Simulation summary

1. the 180° domain wall on (010) in polar orthorhombic (Pca21) ZrO2, with the tetragonal pattern reversed and the polar layers shifted by half a cell, at -1% biaxial strain across the polar axis: r2SCAN (remark: not checked against measurements) wall energy 230.1 mJ/m², barrier for the whole wall to move one step (with oxygen staying in its cation tetrahedron) 366.8 mJ/m², change in polarization across the wall (with oxygen staying in its cation tetrahedron) 110.6 μC/cm²
2. 180° domain wall on the (100) plane of Pca2_1 HfO<sub>2</sub>, with the tetragonal pattern reversed and the polar layers in register, at -1% biaxial strain across the polar axis: PBEsol (remark: not checked against measurements) wall energy 222.2 mJ/m², barrier for the whole wall to move one step (with oxygen crossing the cation plane) 40.0 mJ/m², change in polarization across the wall (with oxygen crossing the cation plane) 134.5 μC/cm²